Computed values

Sc3Se (Pnma), In_{Sc} defect (14-fold site), 1/24 substitution
functional: r²SCAN
density of states within about 0.4 eV of the Fermi level: 0.889 states/eV per atom

Ca2InBi5 (I4/mmm), neutral In interstitial, 32-atom cell
functional: DFT-LDA
density of states within about 0.4 eV of the Fermi level: 0.479 states/eV per atom

Ta5Ru6Cu (Immm)
functional: r²SCAN+SOC
density of states within about 0.4 eV of the Fermi level: 0.707 states/eV per atom

Mg3Y3LuCo2 (Pm)
functional: AM05
density of states within about 0.4 eV of the Fermi level: 0.927 states/eV per atom

Ba2SrAu6 (P-31m), neutral Sr_{Ba} defect, supercell size: 27 atoms
functional: HSE
remark: doubtful: the average over energy may be far from the value at the Fermi level itself, and can even change the other way
density of states within about 0.4 eV of the Fermi level: 0.284 states/eV per atom

Ca2Ir4ZnGa3 (P-4m2), neutral Ga_{Ir} defect (site 3 of 3), supercell size: 30 atoms
functional: HSE03
density of states within about 0.4 eV of the Fermi level: 0.347 states/eV per atom

TaMoS2Se2 (P3m1), P_{Se} defect (site 1 of 4), 1/12 substitution
functional: HSE06+D3(BJ)
density of states within about 0.4 eV of the Fermi level: 0.377 states/eV per atom

Fr3As (P63/mmc), neutral V_{As} defect, supercell size: 24 atoms
functional: r²SCAN
density of states within about 0.4 eV of the Fermi level: 0.385 states/eV per atom

Hf5ZrC2N4 (P-3m1), neutral V_{Hf} defect (site 2 of 3), supercell size: 36 atoms
functional: r²SCAN
density of states within about 0.4 eV of the Fermi level: 0.217 states/eV per atom

4Hb-TaS2 (P63/mmc)
functional: rVV10+SOC
density of states within about 0.4 eV of the Fermi level: 0.535 states/eV per atom

MoPt4 (I4/mmm)
functional: r²SCAN
density of states within about 0.4 eV of the Fermi level: 0.970 states/eV per atom

LaNi2Si2 (P4/nmm), neutral V_{La} defect, supercell size: 30 atoms
functional: vdW-DF3-opt1
density of states within about 0.4 eV of the Fermi level: 0.613 states/eV per atom

Ir4CuAl5 (P4/mmm)
functional: r²SCAN+rVV10
density of states within about 0.4 eV of the Fermi level: 0.217 states/eV per atom

Zn2AlTe4 (P-42m), Sn_{Al} defect, 1/4 substitution
functional: r²SCAN
density of states within about 0.4 eV of the Fermi level: 0.522 states/eV per atom

Sr2Ag4BiSb3 (C222), Ga_{Sb} defect (4-fold site), 1/9 substitution
functional: HSE
density of states within about 0.4 eV of the Fermi level: 0.238 states/eV per atom

Rb2AcOsO6 (Fm-3m), Ba substituting for Rb, 1 in 8
functional: HSE
density of states within about 0.4 eV of the Fermi level: 0.488 states/eV per atom